Computed values

a free-standing (11-20) film of 10 cation layers cut from wurtzite (P63mc) AlN (at -2% biaxial strain, bare) was studied in LDA on r2SCAN+rVV10 geometries (remark: not checked against measurements), where its surface formation energy (mean of both faces, relative to the equally strained crystal) equals 2.70 J/m^2, its energy relative to the bulk wurtzite (P63mc) phase without strain equals 447.9 meV per cation, its energy of the equally strained crystal that it was cut from relative to the bulk wurtzite (P63mc) phase without strain equals 15.1 meV per cation and its absolute vacuum-level difference between the two surfaces equals 0.00 eV.